First-principles data

When Ba2InGaS5 (Cmc21, No. 36) is calculated with r²SCAN with spin–orbit coupling, the intrinsic carrier concentration ni at T = 900 K is 5.9e+14 cm⁻³.
We ran DFT-r2SCAN on the Mössbauer hyperfine parameters of 189Os in LaNiOs (Imma, No. 74) and found that its eQV_zz(Os) is -13.92 mm/s, its electric field gradient Vzz at Os is -19.6 ×10²¹ V/m² and its EFG asymmetry parameter η at the Os site is 0.58.
When Cs2OsO2Br4 (I4/mmm, No. 139) is calculated with r²SCAN+rVV10, the size of the Os NMR quadrupolar coupling CQ is 1514 MHz and the highest NQR transition frequency for Os is 757 MHz.
When Sr2AgF6 (P-1, No. 2) is calculated with DFT-r2SCAN, the average electron effective mass is 30.00 m₀.
We ran DFT-r2SCAN on Sc2(HPO3)3 (P63/m, No. 176) (300 K) and found that its κ-weighted median phonon lifetime for transport along the most conductive direction is 7.6 ps.
When Y8PtAu2 (C2/m, No. 12) is calculated with DFT-r2SCAN, the product of resistivity and electron mean free path along the least favourable axis is 59.5 ×10⁻¹⁶ Ω m².
When the 189Os Mössbauer spectrum of Na2ZrOsO6 (Fm-3m) is calculated with DFT-r2SCAN, the eQV_zz(Os) is -0.72 mm/s.
When Mn(CO3)2 (P21/c, No. 14) is calculated with r²SCAN+U, the O a-axis RMS displacement at 298 K is 0.073 Å, the b-axis RMS displacement of O at 298 K is 0.112 Å and the square root of the c-axis mean-square displacement (MSD) of O at 298 K is 0.082 Å.
We ran vdW-DF-cx on Y2C electride (R-3m) and found that its net spin moment is 0.12 μB per atom.
We ran DFT-HSE06 on a Cu-on-La antisite (Cu_La) in La3CuSiS7 (P63, No. 173) (remark: further charges may be stable) and found that its charge-state transition level (−1/0) referenced to the VBM is 0.80 eV and its charge-state transition level (−1/0) under the CBM is 1.87 eV.
When Ba3CaSb2O6 (P-3m1, No. 164) is calculated with DFT-r2SCAN, the daylight transmission at 10 nm thickness is 73 %.
When Zr3PtAl3 (Cmcm, No. 63) is calculated with DFT-r2SCAN, the electric field gradient Vzz at Pt is -16.8 ×10²¹ V/m² and the EFG asymmetry parameter η at the Pt site is 0.88.